## surface-hydroxylated m-HfO₂(1̄11) (2.3 OH_t and 2.3 OH_br per nm²), surface Hf atom (bonded to 6 O, and to O of the adsorbate; 1.6 Å below the adsorbate-free surface's top heavy atom) beside intact adsorbed (3-aminopropyl)triethoxysilane, at a coverage of 0.76/nm²
PBEsol ΔSCF on r2SCAN+rVV10 geometries results
remark: its lab check passed, but had no case like this; partly dissociated, with a bond stretched by over 18%; a bond of the surface opens; less sure for a transition metal in a compound
Hf 4f7/2 chemical shift referenced to the substrate's own Hf 4f7/2 line: -0.14 eV